DFT results

Within HSE06 ΔSCF on r2SCAN+rVV10 geometries, a C atom (in a molecule with no bond to the surface; bonded to 3 H and Si) of intact adsorbed SiHMe(OEt)2 on α-cristobalite SiO₂ (101) with silanol number α_OH = 4.9 nm⁻² (single silanols) (areal coverage of 0.61 per square nanometer) (remark: its lab check passed, but had no case like this) is found to have a C 1s BE (vs. E_vac of the adsorbate-free surface, one-point calibration to experiment) of 290.22 eV.

Within r2SCAN+rVV10, an O atom (bonded to Mo) of intact adsorbed MoO2Cl2 on hydroxylated monoclinic HfO2(-111), with 2.3 terminal OH, 2.3 bridging OH and 2.3 H2O per nm² (coverage 0.76 per nm²) (remark: a bond of the surface opens) is found to have an O–Mo bond length of 1.68 angstrom and a vertical position with respect to the top non-H surface atom prior to adsorption of 1.1 angstrom.

Within r2SCAN with semicore states, an O atom (bonded to 2 Ga and 1 Zn at 1.82 to 2.08 Å) in amorphous Ga-Zn oxide (Ga:Zn = 2:1) (defect-free, quenched sample 3) (remark: such values missed their lab check; a learned potential made the glass) is found to have an oxygen-17 quadrupolar coupling C_Q of 4.58 MHz.

Al-site Cu (Cu_Al) in zincblende AlP (growth conditions chosen to minimise the dopant's formation energy, chemical potentials of -0.08 eV (Cu) and -1.28 eV (Al) referenced to the elements) was studied in r2SCAN with HSE06 band edges + a polaron self-interaction correction (remark: not checked against measurements), where its energy of formation for net charge -1 with the electron chemical potential at the VBM equals 2.72 eV and its formation energy for E_F in the middle of the band gap equals 1.58 eV.

attack by H₂PO₄⁻(aq) on the SiON model cluster Si(OSiH₃)₂(NH₂)-NHSiH₃ with rupture of the Si–N bond (1 M etchant, 3 more waters treated explicitly, associative channel) was studied in r2SCAN-D4/SMD//B3LYP-D4 (remark: this method missed its lab check; probably overstates the barrier, as another protonated group would leave first; ωB97M-V's Si-N barriers are far below those from measured etch rates), where its ΔG‡(25 °C, largest rise from reactants or any earlier minimum) equals 41.1 kJ/mol and its log₁₀(k_TST/s⁻¹) per bond (25 °C, [etchant] = 1 M) equals 5.6.

La diffusion along the Σ11 (113)[11̄0] symmetric tilt grain boundary in fcc Rh was studied in r²SCAN (remark: this method missed its lab check), where its energy of La in the substitutional position above its ground-state configuration there equals 0.87 eV and its relative energy of the substitutional La–vacancy pair on Rh sites, referenced to the most stable La state there equals 0.00 eV.

a single interstitial W atom in a-Zr₂Al₂O₇ (net charge +6, Fermi energy at midgap, cell average over ground-state sites) was studied in DD-PBE0 on r2SCAN geometries (remark: not checked against measurements; a learned potential made the glass), where its solution energy with a gas-phase W atom as reference equals -6.55 eV.

One H2O molecule in glassy CaMgSi₂O₆ (guest in the most stable position of one cell, its centre 1.84 Å from the nearest atom of the empty glass, nearest guest–host pair H–O at 1.55 Å) was studied in rev-vdW-DF2 on r2SCAN+rVV10 geometries (remark: not checked against measurements; a learned potential made the glass; bonds of the glass change; for the intact gas, which may also react with the glass), where its incorporation energy E_inc (free-gas reference, negative means bound) equals -1.19 eV.

Within HSE, La-site Co (Co_La) in hexagonal La₂O₃ (P3̄m1) (charge 0, spin 2, about Cs symmetry, nucleus: O with 1 Co at 1.95 Å and 3 La at 2.35 to 2.36 Å, 1.95 Å from the atom with the most spin) is found to have a ¹⁷O principal hyperfine coupling constant (smallest in magnitude) of -6.03 MHz, an oxygen-17 hyperfine interaction tensor eigenvalue with the middle absolute value of -11.4 MHz, a ¹⁷O A-tensor eigenvalue of largest magnitude of -23.7 MHz and a core-polarization contribution to the ¹⁷O isotropic hyperfine coupling constant of 5.87 MHz.

Si₃H₈* → SiH₃SiH₂* + SiH₃* on HfSi(210) (Si-term., b < c < a) was studied in rev-vdW-DF2 (remark: this method missed its lab check; an adsorbate has partly split), where its E_a from the adsorbed reactant equals 0.08 eV.

An In atom (with a share of the trapped electrons; neighbours O at 2.10, 2.15 and 2.24 Å; nearest metal In at 2.95 Å; 3.26 Å from the defect) at interstitial H (charge -1; as a hydroxyl; nearest metals Ga at 2.3 Å, In at 2.7 Å, In at 2.8 Å, In at 2.9 Å and In at 3.1 Å) in amorphous In-Ga oxide (In:Ga = 3:1) was studied in HSE06 on r2SCAN geometries (remark: such values missed their lab check, which had only other elements; a learned potential made the glass; metals trap two of the electrons, and in HSE06 such forms are almost never as stable as charge +1; includes a lasting rearrangement of the glass), where its ¹¹⁵In quadrupole coupling C_Q (eQV_zz/h) equals -290 MHz and its quadrupolar asymmetry parameter η_Q equals 0.85.

Within r²SCAN, a Ga atom (bonded to 4 O; 3.34 Å from the defect) (the lower in shift of 2 such) at an O vacancy (charge +2; the missing O was bonded to 2 In and 1 Ga; nearest metals In at 2.3 Å, In at 2.3 Å, Ga at 3.2 Å, Ga at 3.3 Å and Ga at 3.3 Å) in a-In–Ga–Zn–O with cation ratio In:Ga:Zn = 1:1:2 (remark: not checked against measurements; a learned potential made the glass; includes a lasting rearrangement of the glass; without the cell's charged background, about 0.2 eV higher per unit of positive charge; with the core hole its sign may differ) is found to have a Ga 1s binding energy shift in the initial-state approximation, relative to the Ga mean in the pristine film of -0.03 eV and a defect-induced initial-state shift in the Ga 1s binding energy of the same atom of 0.04 eV.

C-site F paired with a Si antisite on the C site (F_C–Si_C) in 4H-SiC (P6₃mc) (4H polytype, charge -1, C1 symmetry, atom: the defect's F, with 1 Si as neighbours) was studied in PBEsol at r2SCAN's lattice (remark: the structure may be metastable in r2SCAN), where its highest single-atom vibrational wavenumber with all other atoms frozen equals 627 cm^-1.

the splitting of SiH₃N(CH₃)₂* into N(CH₃)₂* and SiH₃* on the silicon-terminated (111) face of NiSi₂ already carrying 15.6 adsorbed nickel atoms per square nanometer (1.15 nm² of surface per periodic cell) was studied in r2SCAN+rVV10//rev-vdW-DF2 (remark: the same calculation in rev-vdW-DF2 missed its lab check on clean surfaces' barriers; it binds differently on the clean surface; the clean surface's value is doubtful), where its ΔE_TS relative to the clean surface (gas-phase reference for both) equals -0.95 eV.

In-site Fe (Fe_In) in cubic In₂O₃ (In(S₆) site, +1 charge state, 4 unpaired electrons, without free-carrier scattering, defect density 1×10^20 cm^-3) was studied in r2SCAN + T-matrix and Boltzmann transport (remark: this method missed its lab check on dopants that give free carriers; leaves out scattering by the defect's spin or reorientation; the change in the bonds probably reaches beyond the atoms calculated), where its mean phonon-defect scattering rate τ⁻¹ at 0.5 THz from the mass perturbation V_M alone equals 0.0041 ns⁻¹, its mean phonon-defect scattering rate τ⁻¹ at 1 THz from the mass perturbation V_M alone equals 0.062 ns⁻¹, its mean phonon-defect scattering rate τ⁻¹ at 1.5 THz from the mass perturbation V_M alone equals 0.32 ns⁻¹, its mean phonon-defect scattering rate τ⁻¹ at 2 THz from the mass perturbation V_M alone equals 1.1 ns⁻¹, its mean phonon-defect scattering rate τ⁻¹ at 3 THz from the mass perturbation V_M alone equals 10 ns⁻¹ and its mean phonon-defect scattering rate τ⁻¹ at 4 THz from the mass perturbation V_M alone equals 23 ns⁻¹.

Within ωB97X-D3(BJ), the gas-phase insertion ZrF4 + SiF2 → Zr(SiF3)F3 (remark: a species has a lower isomer) is found to have a S(products) − S(reactants) at 298 K and 1 bar of -151.2 J/(mol K) and a ΔZPE of reaction of 7.7 kJ/mol.

Vacancy-mediated migration of Rh in TiC (Fm3̄m) (occupying the C lattice site, associated with a missing C atom) was studied in RPBE on r2SCAN geometries (remark: not checked against measurements; activation energies built on it missed their lab check), where its migration barrier in all three dimensions equals 2.35 eV and its maximum saddle-point energy of the dopant-moving jumps, with the lowest dopant–vacancy pair as zero equals 2.35 eV.

TS3 (aq.) of Si-O bond hydrolysis in cluster SiF₃-OSi(OH)₃ modelling SiO₂ by neutral water (6 further explicit waters, in pure water, associative path; at this point: H transfer) was studied in B3LYP-D4/C-PCM, where its distance between the central Si and the leaving O equals 1.852 angstrom and its imaginary frequency magnitude equals 462 cm^-1.

gaseous Y(hmds)(C10H9)2 (C10H9 has SMILES Cc1cc2cccc[c-]2c1) (from the crystal with space group P21/c, Z = 4 per primitive cell, hypothetical packing taken from the Gd analogue) was studied in rev-vdW-DF2, where its electric dipole moment equals 1.13 D, its mean Y-N bond length equals 2.217 angstrom and its mean Y-C bond length equals 2.679 angstrom.

Within B2GP-PLYP-D3(BJ)//ωB97X-D3(BJ), the gas-phase ion-pair formation e⁻ + NbCl5(OMe2) → NbCl4(OMe2)⁺ + Cl⁻ + e⁻ (remark: not checked against measurements) is found to have a thermodynamic threshold energy at 0 K of 6.63 eV.

The band of the bend of OH bonded to Al and Hf (the higher in wavenumber of 2 such; one mode per cell) at the reacting site after the step O-H* + HfCl4 → O-HfCl3* + HCl on hydroxylated α-Al₂O₃(11̄02) slab bearing 4.1 terminal and 4.1 bridged OH per square nanometer of surface (cell covering 1.2 square nanometres) was studied in rev-vdW-DF2 (remark: such values missed their lab check in r2SCAN+rVV10; the product may have lower forms), where its harmonic vibrational wavenumber ν̃ equals 954 cm^-1.

Within PBE0-D3(BJ)//ωB97X-D3(BJ), the gas-phase dissociative ionization e⁻ + MnCp(CO)2(NH3) → MnCp(CO)(NH3)⁺ + CO + 2 e⁻ (remark: not checked against measurements; a ground state's spin is unsure) is found to have a thermodynamic threshold energy at 0 K of 6.94 eV.

the P21/c monoclinic phase of HfO₂ with Y dopants on 3.12% of cation sites and V co-dopants on 3.12% (stress-free, Hf₃₀YVO₆₄ SQS supercell, one configuration) was studied in DFT-LDA (remark: not checked against measurements), where its mean high-frequency relative permittivity equals 5.16.

Within RPBE//r2SCAN+rVV10, the reaction Hf(CF3COO)3* + F* → Hf vacancy + HfF(CF3COO)3(g) at a top Hf atom (originally bonded to 6 F; already out on the surface, 6.3 Å from its lattice site) on fluorinated monoclinic HfO2(-111), with 18.3 F per nm² (in a rebuilt form of the surface, 1.31 nm² cell) (remark: not checked against measurements; includes a rearrangement of the surface; the surface has many rebuilt forms, and lower ones may exist; the surface is metastable, as it has a lower form) is found to have an E_des(etch product) of 0.33 eV.

Within ωB97M-V//r2SCAN+rVV10, the etch step (*Ge)2(*GeH)Ge(SH) + H2O(g) → (*Ge)2(*GeH)Ge(OH) + H2S(g) (H2O replacing SH) on half-SH, half-H terminated Ge(100)-(2×1) surface (one of each per dimer, every SH on the same side of the row) (site Ge with starting Ge–S and Ge–Ge distances of 2.26 and 2.45, 2.46, 2.50 Å, cell 1.28 nm²) (remark: r2SCAN+rVV10 missed its lab check on barriers) is found to have a forward activation barrier starting from the adsorbed reactant of 1.31 eV, a transition-state energy relative to the separated reactants of 0.90 eV and a reverse activation energy from the adsorbed products of 0.66 eV.

A loss peak (mostly the Si-H stretch of SiH2 bonded to N and O; the higher in wavenumber of 2 such) in the infrared difference spectrum (after less before, reacting groups only, field normal to the surface, 20 cm-1 line width) of the step O-SiH2(NHtBu)* + H2O → O-SiH2(OH)* + tBuNH2 (earlier: SiH2(NHtBu)2 binds at O-H and loses NHtBu as tBuNH2) on amorphous InGaZnO₄ with a surface OH density of 6.9 nm⁻² (cell covering 1.2 square nanometres) was studied in r2SCAN+rVV10 (remark: not checked against measurements; one small patch, and a learned potential made the glass; the product may have lower forms), where its infrared (IR) absorption intensity lost per simulation cell, as for one line of the same height equals 29 km/mol.

Interstitial Zr (Zrᵢ) diffusion in Si₂N₂O (Cmc2₁) (path: the lowest for long-range travel along one line, charge +2) was studied in r²SCAN (remark: the supercell may bias an open shell's anisotropy; not checked against measurements), where its lowest principal value of the migration dipole tensor, P_saddle − ⟨P_ground⟩ with the ground state averaged over its orientations (positive when it dilates the lattice) equals -2.5 eV, its ΔP_2 (ΔP_1 ≤ ΔP_2 ≤ ΔP_3), principal values of the saddle-point elastic dipole minus the orientation-averaged ground-state dipole, positive = expansive equals 3.0 eV and its maximum eigenvalue of the elastic dipole difference P_saddle − ⟨P_gs⟩, with ⟨ ⟩ the average over orientations (positive = expansive) equals 7.8 eV.

Within RPBE//rev-vdW-DF2, the reaction SiH2Cl2* → SiH2Cl* + Cl* on Si-terminated C54-TiSi2(111) precovered with 1.7 C6H6 per nm² (1.82 nm² cell) (remark: the saddle has no imaginary mode on a rigid slab; the clean surface's value is doubtful; the clean surface's cell may differ in width) is found to have a ΔE_TS relative to the clean surface (gas-phase reference for both) of 0.02 eV.

the vapor-phase ligand metathesis of RuH₃(O)F with SiH₄ giving RuH₄(O) and SiH₃F was studied in ωB97M-V//ωB97X-D3(BJ) (remark: not checked against measurements; a species has a lower, rearranged form), where its activation enthalpy ΔH‡ at 298 K for the singlet pathway from isolated reactants equals 17.0 kJ/mol.

the system of one Ne atom and an unsupported graphene layer with one vacant C site (physically adsorbed) was studied in RPBE-D3(0) on r2SCAN+rVV10 geometries, where its net spin magnetic moment μ_s equals 1.96 μB.

Within r2SCAN ΔSCF, an O atom (neighbours Ga at 1.82 Å (which has 4 O), In at 2.09 Å (6 O), In at 2.14 Å (6 O)) in a-In–Ga–Zn–O with cation ratio In:Ga:Zn = 3:2:1 (quenched sample no. 4, free of defects) (remark: not checked against measurements; a learned potential made the glass) is found to have an O 1s core-level binding energy shift relative to the O average in the defect-free film of -0.53 eV.

Within r²SCAN, a Zn atom (bonded to 4 O; 3.26 Å from the defect) at an O vacancy holding one H (charge +1; as H on metal; the missing O was bonded to 5 Zn; nearest metals Zn at 1.9 Å, Zn at 2.3 Å, Zn at 2.3 Å, Zn at 2.4 Å and Zn at 2.7 Å) in amorphous Ga-Zn oxide (Ga:Zn = 1:5) (remark: such values missed their lab check; a learned potential made the glass) is found to have a ⁶⁷Zn quadrupole coupling C_Q (eQV_zz/h) of 29.8 MHz and a quadrupolar asymmetry parameter η_Q of 0.15.